Simulation summary

Within RPBE//rev-vdW-DF2, the loss of one I atom from adsorbed AlFI₃ to the Al/Rh-terminated RhAl(110) surface, leaving AlFI₂* and I* (remark: an adsorbate has partly split; the barrier may be too low, as DFT didn't follow the whole path) is found to have an Ea from the adsorbed reactant of 0.14 eV. Within optB88-vdW//rev-vdW-DF2, the decomposition of surface-bound CH₂CHCHCH₂O to surface-bound CH₂CHCHCHO and hydrogen adatom on Rh(111) (remark: the same calculation in rev-vdW-DF2 missed its lab check) is found to have an Ea from the adsorbed reactant of 0.28 eV. Ti(CH₃)₂Cl₂* → Ti(CH₃)Cl₂* + CH₃* on Al-terminated γ-TiAl(110) was studied in RPBE//rev-vdW-DF2 (remark: may include the slab's own magnetism), where its Ea from the adsorbed reactant equals 0.64 eV. Within optB88-vdW//rev-vdW-DF2, the surface reaction Mo(NH)F(ads) → MoF(ads) + NH(ads) on Mo/N-terminated β-Mo₂N(001) (remark: the same calculation in rev-vdW-DF2 missed its lab check; the barrier may be far too high, as the path may not begin at the reactant's lowest pose) is found to have an Ea from the adsorbed reactant of 1.19 eV. the elementary step Al(CH₃CH(CH₂)CH₃)3Cl* → Al(CH₃CH(CH₂)CH₃)2Cl* + CH₃CH(CH₂)CH₃* over the Al-terminated (100) surface of RuAl was studied in r2SCAN+rVV10//rev-vdW-DF2 (remark: the same calculation in rev-vdW-DF2 missed its lab check; only an estimate, as no saddle converged), where its Ea from the adsorbed reactant equals 0.91 eV. dissociation of adsorbed SiHN(CH₃)₂ into adsorbed SiN(CH₃)₂ and an adsorbed H atom on Si-terminated PtSi(011) (axes b < a < c) was studied in rev-vdW-DF2 (remark: this method missed its lab check), where its Ea from the adsorbed reactant equals 0.47 eV. Within r2SCAN+rVV10//rev-vdW-DF2, the reaction Ti(NH2)I4* → Ti(NH)I4* + H* on N/Ti-terminated TiN(100) (remark: the same calculation in rev-vdW-DF2 missed its lab check) is found to have an Ea from the adsorbed reactant of 1.24 eV. Within r2SCAN+rVV10//rev-vdW-DF2, the reaction AlClI2* → AlClI* + I* on Al/Ir-terminated IrAl(110) (remark: the same calculation in rev-vdW-DF2 missed its lab check) is found to have an Ea from the adsorbed reactant of 0.01 eV and a TS energy vs. gas-phase reactant of -3.55 eV.